DFT results

Task: estimate the r2SCAN with HSE06 band edges result for Ni on Cu's site in Cu10Te4S13 (Cm) (site 2a at 0 0 0, in the growth that favours it most) (remark: further charges may be stable).
Answer: energy of defect formation with the Fermi level at the gap centre 0.93 eV

Q: What does r2SCAN give for the (110) surface of TiCu2 (Cmcm) (ending in Cu over Ti)?
A: The work function Φ is 3.76 eV.